DFT-r2SCAN predicts that Ba₄AuZn (No. 123) has a calculated energy band gap of 0.00 eV.